DFT results

r2SCAN run on TiSc₂N₃ in No. 139 finished: absorption of a small sphere in water (400 to 700 nm) = 9.2 μm²/μm³, absorption of a small sphere in water (700 to 1350 nm) = 24 μm²/μm³
r2SCAN+rVV10 run on NbLi₂RbS₄ in No. 121 finished: quadrupole coupling size (Li) = 0.149 MHz, highest NQR line (Li) = 0.074 MHz, field gradient Vzz (Nb) = -3.81 ×10²¹ V/m², field gradient's asymmetry (Nb) = 0.00, quadrupole coupling size (Nb) = 29.5 MHz, highest NQR line (Nb) = 4.92 MHz
r2SCAN run on Al₉Pd₃La₂ in No. 63 finished: reflectance (450 nm) = 57 %, reflectance (550 nm) = 57 %, reflectance (633 nm) = 57 %, reflectance (650 nm) = 58 %
r2SCAN run on OsYbSi in No. 129 finished: energy of formation = -0.6 eV/atom
r2SCAN+U run on Ni₂Na₂TeO₆ in No. 12 finished: hole mass (along b) = 3.6 m_e, hole mass (along a) = 20 m_e
r2SCAN+rVV10 run on PuCe₃K₃Se₈ in No. 166 finished: plasma frequency = 0.19 eV, rms Fermi velocity = 0.17 ×10⁵ m/s, resistivity times mean free path = 271 ×10⁻¹⁶ Ω m², lowest plasma frequency = 0.03 eV, highest plasma frequency = 0.23 eV, resistivity times mean free path along best axis = 183 ×10⁻¹⁶ Ω m²
r2SCAN+U shifted to the HSE06 gap run on Sn₂CeRbBr₈ in No. 2 finished: refractive index at 589 nm (at 40° from a) = 1.84, refractive index at 589 nm (at 27° from c) = 1.90, refractive index at 589 nm (at 48° from b) = 1.92
r2SCAN with spin–orbit coupling run on Tc2O5F4 in P21/c finished: valence spin splitting = 0.00 meV, valence spin splitting coefficient α = 0.00 eV Å, conduction spin splitting = 0.00 meV, conduction spin splitting coefficient α = 0.00 eV Å
r2SCAN run on Ir₅CoMo₂ in No. 38 finished: volume = 14 Å³/atom
r2SCAN+rVV10 run on CeTe₄Br₆ in No. 12 finished: energy above hull = 68 meV/atom, cohesive energy = 2.99 eV/atom, density = 4.63 g/cm³, formation energy with spin-orbit coupling = -0.875 eV/atom
r2SCAN+U run on NaTl2WF6 in C2/m finished: mean electron mass = 0.48 m_e
r2SCAN+rVV10 run on NaPrTe2 in Fd-3m finished: mean Bader basin volume (Na) = 10.2 Å³, mean Bader basin volume (Pr) = 22.1 Å³, mean Bader basin volume (Te) = 50.4 Å³